Calculated properties

r²SCAN + transition-state theory with a kT/h prefactor gives a Si-centred dangling bond with mixed Si₂Ge back-bonding near SiO2 on Si-strained Si0.75Ge0.25(110) (0.8 Å into the Si0.75Ge0.25 from interface 2, total charge 0, reaction: Si• + H2O → Si-OH + H) (remark: one path at one site in one model; the bonds that change differ from those named; the released atom ends up bonded, not free; not checked against measurements) a log10 k_r (s⁻¹, ZPE-corrected, T = 125 °C) of 8.1 and a log10 k_r (s⁻¹, ZPE-corrected, T = 400 °C) of 10.3.
r²SCAN+rVV10 + transition-state theory with a kT/h prefactor predicts that an O vacancy near the interface of SiO2 on the polar faces of 4H-SiC (5.2 Å into the amorphous SiO2 from interface 1, the Si face, (0001), of 4H-SiC against SiO2, total charge 0, reaction: Si-Si + NH3 → Si-NH2 + H-Si) (remark: one path at one site in one model; an end point may not be fully relaxed; more than one step, with one saddle converged; not checked against measurements) has a log10 k_r (s⁻¹, ZPE-corrected, T = 125 °C) of -16.8 and a log10 k_r (s⁻¹, ZPE-corrected, T = 400 °C) of -4.4.
HSE06 + transition-state theory with a kT/h prefactor predicts that an O vacancy near the interface of amorphous ZrO2 on amorphous Al2O3 (0.9 Å into the amorphous Al2O3 from interface 1, total charge +2, reaction: H in the O vacancy + H on a nearby anion → the vacancy + H2) (remark: one path at one site in one model; an end point may not be fully relaxed; may include a change elsewhere in the stack; the products have a lower arrangement; not checked against measurements) has a log10 k_r (s⁻¹, ZPE-corrected, T = 125 °C) of 3.8 and a log10 k_r (s⁻¹, ZPE-corrected, T = 400 °C) of 7.8.
HSE06 + transition-state theory with a kT/h prefactor predicts that a near-interface Ge dangling bond with two Si and one Ge back-bonds at SiO2 on strain-relaxed Si0.5Ge0.5(001) (0.5 Å into the Si0.5Ge0.5 from interface 2, total charge 0, reaction: Ge• + NH3 → Ge-NH2 + H) (remark: one path at one site in one model; the bonds that change differ from those named; the released atom ends up bonded, not free; not checked against measurements) has a log10 k_r (s⁻¹, ZPE-corrected, T = 125 °C) of 8.3 and a log10 k_r (s⁻¹, ZPE-corrected, T = 400 °C) of 10.4.
HISS + transition-state theory with a kT/h prefactor predicts that V_O near the a-HfO2/a-SiO2 interface, model 2 (5.3 Å into the amorphous SiO2 from interface 1, total charge 0, reaction: Si-Si + a free H atom → Si• + H-Si, or a bridge of H) (remark: one path at one site in one model; not checked against measurements) has a log10 k_r (s⁻¹, ZPE-corrected, T = 125 °C) of -8.3 and a log10 k_r (s⁻¹, ZPE-corrected, T = 400 °C) of 0.6.
RPBE + transition-state theory with a kT/h prefactor gives the •Ga≡As3 defect near the HfO2/GaAs(110) interface (1.0 Å into the GaAs from interface 2, the lower (110) face of GaAs against HfO2, total charge 0, reaction: Ga• + NH3 → Ga-NH2 + H) (remark: one path at one site in one model; the released atom ends up bonded, not free; not checked against measurements) a log10 k_r (s⁻¹, ZPE-corrected, T = 125 °C) of 4.0 and a log10 k_r (s⁻¹, ZPE-corrected, T = 400 °C) of 7.9.